The reaction Zr* + 4 F* + PEt3(g) → ZrF4(PEt3)(g) at the added Zr atom (originally bonded to 6 F) on β-ZrF4(100) with one extra ZrF4 unit (surface area of 1.54 nm² per cell) was studied in ωB97M-V//r2SCAN+rVV10 (remark: not checked against measurements), where its overall energy of reaction per atom etched equals 1.11 eV.
The O atom (of those within 4 Å) whose 1s level changes most at interstitial H (charge -1) in amorphous gallium zinc oxide with an atomic Ga:Zn ratio of 2:1 was studied in HSE06 ΔSCF on r2SCAN geometries (remark: not checked against measurements; a learned potential made the glass; without the cell's charged background, about 0.2 eV higher per unit of positive charge; some sites include a lasting rearrangement of the glass; most sites probably have a lower form), where its average O 1s binding energy of the 4 sites bonded to 1 Ga and 2 Zn minus the average for O in the defect-free film equals -0.76 eV.
Within LAK on r2SCAN geometries, a Ga atom (bonded to 4 O; 3.06 Å from the defect) at an O vacancy holding two H (charge 0; as two H on metals; the missing O was bonded to 1 In, 2 Ga and 1 Zn; nearest metals Ga at 2.0 Å, Ga at 2.2 Å, In at 2.3 Å, Zn at 2.8 Å and Ga at 3.4 Å) in amorphous indium gallium zinc oxide with an atomic ratio of In:Ga:Zn = 2:3:1 (remark: such values missed their lab check; a learned potential made the glass) is found to have a ⁷¹Ga QCC (C_Q) of -14.1 MHz.
An In atom (neighbours O at 2.13, 2.15, 2.17, 2.19, 2.20 and 2.27 Å; nearest metal Zn at 3.03 Å) in amorphous indium zinc oxide with an atomic In:Zn ratio of 1:3 (defect-free, melt-quenched sample 6) was studied in r2SCAN (remark: not checked against measurements; a learned potential made the glass), where its In 1s BE shift (initial state only) vs. mean In BE of the defect-free film equals -0.29 eV.
Within r2SCAN+rVV10, Sc on Cd's site in wurtzite CdSe [P63mc] is found to have a scandium Bader net charge at a total defect charge of +1 of 1.80 e.
Within r2SCAN, the recoil ejection of Hf from the surface of bare non-crystalline HfO2 (outward normal impulse on the hafnium atom, bound to the surface via 5 oxygen neighbors and recessed 1.85 Å from the highest atom, 1.19 nm² simulation cell at 0 K) (remark: not checked against measurements; a learned potential made the glass) is found to have an energy to remove a neutral Hf atom to infinity without relaxation of 23.36 eV.
Intact adsorbed NbCl5 on (2×2)-O_hcp/Ru(0001) at θ_O = 0.25 (θ = 0.99 nm⁻²) was studied in r2SCAN on r2SCAN+rVV10 geometries, where its WF after adsorption equals 5.85 eV.
Dissolved Cd in ZrN [Fm-3m] (rich limits set by the pure elements or spontaneous vacancies, ignoring other compounds) was studied in optB86b-vdW on r2SCAN geometries (remark: not checked against measurements), where its equilibrium activation energy for diffusion by the interstitial mechanism, relative to its most stable site (Zr-rich limit) equals 9.06 eV and its equilibrium activation energy for diffusion by the interstitial mechanism, relative to its most stable site (N-rich limit) equals 11.88 eV.
Within r2SCAN+rVV10 on rescaled rev-vdW-DF2 geometries, Nb in place of one Ni atom 4.3 Å below the Al-terminated NiAl(100) surface (remark: the same calculation in rev-vdW-DF2 missed its lab check on pure metals; the clean slab may be magnetic) is found to have a Nb_Ni defect formation energy (μ_Nb from solid Nb, μ_Ni from ferromagnetic bulk Ni) of 2.79 eV.
The band of the Si-N stretch of NH bonded to two Si (mixed with the Si-N stretch of NH2 bonded to Si; one mode per cell) at the reacting site after the step N-H* + Hf(NMe2)4 → N-Hf(NMe2)3* + HNMe2 on amorphous Si3N4 slab bearing 4.3 NH2 and 4.3 NH per square nanometer of surface (in-plane cell area of 1.2 nm²) was studied in rev-vdW-DF2 (remark: not checked against measurements; one small patch, and a learned potential made the glass; the product may have lower forms), where its infrared intensity I⊥ (per cell, field perpendicular to the surface plane) equals 1.5 km/mol.
A nearest-neighbor Y_Al–Si_Al pair in AlN (charge -1, atom: Si with 4 N at 1.80 to 2.26 Å and 1 Al at 2.57 Å, part of the defect) was studied in r2SCAN, where its ground-state partial charge on silicon from Bader analysis equals 1.78 e.
Within RPBE on rescaled r2SCAN geometries, the H-O interstitial pair in Co [Fm-3m, cubic] (supercell of 108 sites, d(H–O) = 5.00 Å, no host neighbors in common, CN(H–Co) = 6, CN(O–Co) = 6) (remark: not checked against measurements) is found to have a binding energy (positive for attraction) of -0.004 eV.